r2SCAN+rVV10 gives NbRh in P4/mmm a density of states within about 0.4 eV of the Fermi energy of 0.834 states/eV per atom.

rev-vdW-DF2 predicts that Zr₃PtCu₂Al₃ in P31m has a density of states within about 0.4 eV of the Fermi energy of 0.562 states/eV per atom.

DFT (PBEsol) gives the Sn_{Bi} defect in CaCuBi in P4/nmm (1 in 8) a density of states within about 0.4 eV of the Fermi energy of 0.189 states/eV per atom.

hybrid DFT (HSE06) gives the neutral v_{Ga} defect (3-fold site) in La₂Cu₃Ga₆ in P31m (33-atom cell) a density of states within about 0.4 eV of the Fermi energy of 0.431 states/eV per atom.

DFT (r2SCAN) predicts that the La_{Sr} defect in SrCa₂Ga₂ in P4/mbm (1 in 6) has a density of states within about 0.4 eV of the Fermi energy of 0.731 states/eV per atom.

rev-vdW-DF2 gives a neutral S interstitial in TaNbMo2S8 in Pmm2 (24-atom cell) a density of states within about 0.4 eV of the Fermi energy of 0.234 states/eV per atom.

DFT (PBEsol) predicts that Pt₄LiCu₁₁ in Amm2 (close pair) has a density of states within about 0.4 eV of the Fermi energy of 0.454 states/eV per atom and a pair interaction energy (negative = attractive) of 0.054 eV.

rev-vdW-DF2 predicts that HfZr2Se3TeS2 in Cm has a density of states within about 0.4 eV of the Fermi energy of 0.207 states/eV per atom and a mixing enthalpy with respect to Cm HfZr₂Se₃Te₃ and Cm HfZr₂Se₃S₃ of 5.191 meV/atom.

DFT (PBEsol) gives the Ir_{Si} defect in η-Fe₅Si₃ (1 in 12) a density of states within about 0.4 eV of the Fermi energy of 0.918 states/eV per atom, a spin polarization around the Fermi energy of -27.96 %, a total spin magnetic moment of the cell of 32.29 Bohr magnetons and a maximum local spin moment of 2.298 Bohr magnetons.

DFT (r2SCAN) predicts that Sc₃MnC₃ in Cmcm has a density of states within about 0.4 eV of the Fermi energy of 0.528 states/eV per atom.

DFT (PBEsol) predicts that PuOsB₂ in Pnma has a density of states within about 0.4 eV of the Fermi energy of 1.306 states/eV per atom, a spin polarization around the Fermi energy of 78.93 % and a maximum local spin moment of 4.001 Bohr magnetons.

DFT (r2SCAN) gives the Pd_{Rh} defect in Rh₆B₂Sn₃Bi₂ in P6̄2m (1 in 12) a density of states within about 0.4 eV of the Fermi energy of 0.424 states/eV per atom.

DFT (PBEsol) predicts that the neutral v_{N} defect (site 2 of 3) in Zr₅TiN₆ in P3̄m1 (36-atom cell) has a density of states within about 0.4 eV of the Fermi energy of 0.360 states/eV per atom.

DFT (r2SCAN) gives the Ni_{V} defect in L10 VIr (1 in 16) a density of states within about 0.4 eV of the Fermi energy of 0.927 states/eV per atom, a spin polarization around the Fermi energy of 0.92 % and a maximum local spin moment of 1.102 Bohr magnetons.

SOGGA predicts that Y2AuCuSi2 in P-6m2 has a density of states within about 0.4 eV of the Fermi energy of 0.458 states/eV per atom.

DFT (PBEsol) gives the Cu_{Au} defect in AuAg₂ in Fddd (1 in 8) a density of states within about 0.4 eV of the Fermi energy of 0.290 states/eV per atom.

DFT (PBEsol) predicts that Li substituting for Ag in Mg3Ag2Ga9 in Immm (16.7% Li) has a density of states within about 0.4 eV of the Fermi energy of 0.311 states/eV per atom.

PBEsol+SOC gives As substituting for P in CaRh2P2 in I4/mmm (25% As) a density of states within about 0.4 eV of the Fermi energy of 0.572 states/eV per atom.

r2SCAN+SOC gives the Hg_{Au} defect (10-fold site) in PdAu₆ in P4/mmm (1 in 24) a density of states within about 0.4 eV of the Fermi energy of 0.292 states/eV per atom.

hybrid DFT (HSE06) predicts that the Pb_{Si} defect in monoclinic Pt₃Si (1 in 8) has a density of states within about 0.4 eV of the Fermi energy of 0.215 states/eV per atom.

hybrid DFT (HSE06) predicts that the Te_{P} defect in V₅P₃ in P6₃/mcm (1 in 12) has a density of states within about 0.4 eV of the Fermi energy of 0.556 states/eV per atom.

DFT (r2SCAN) predicts that the neutral Ta_{As} defect (next to 4 As, 4 Ta and 1 V) in TaVSi₂As₂ in P4mm (24-atom cell) has a density of states within about 0.4 eV of the Fermi energy of 0.292 states/eV per atom.

DFT (r2SCAN) predicts that the Ca_{Ba} defect in Ba₆IrPt₂ in R3̄ (1 in 24) has a density of states within about 0.4 eV of the Fermi energy of 0.623 states/eV per atom.

DFT-LDA predicts that the neutral Mn_{Ir} defect (site 2 of 2) in Ti₂MnIr₂NiAl₂ in P4̄m2 (32-atom cell) has a density of states within about 0.4 eV of the Fermi energy of 0.577 states/eV per atom, a spin polarization around the Fermi energy of -13.71 %, a total spin magnetic moment of the cell of 1.305 Bohr magnetons and a maximum local spin moment of 0.721 Bohr magnetons.